{"formula": "bare In0.5Ga0.5As(110)", "case": "surface As atom (bonded to In, and to 2 O of the adsorbate; 0.5 Å above the adsorbate-free surface's top heavy atom) beside reacted O3 (split into O2 (on As and Ga) and O (on As and Ga)), coverage 0.69 per nm²", "xc": "r²SCAN ΔSCF on r²SCAN+rVV10 geometries", "remark": "its lab check passed, but had no case like this; the alloy is an ordered stand-in; its calibration, in a metal, may not carry over; other products may be lower", "As 3d5/2 BE (vs. E_vac of the adsorbate-free surface, one-point calibration to experiment) [eV]": 47.43}
{"formula": "bare (110) face of GaAs", "case": "surface As atom (bonded to 3 Ga, and to Ga of the adsorbate; 0.2 Å below the adsorbate-free surface's top heavy atom) beside intact adsorbed GaEt3, adsorption density 0.74 nm⁻²", "xc": "PBEsol ΔSCF on r²SCAN+rVV10 geometries", "remark": "its lab check passed, but had no case like this; its calibration, in a metal, may not carry over; at best metastable, as a reacted form is lower", "As 3d5/2 BE (vs. E_vac of the adsorbate-free surface, one-point calibration to experiment) [eV]": 45.78}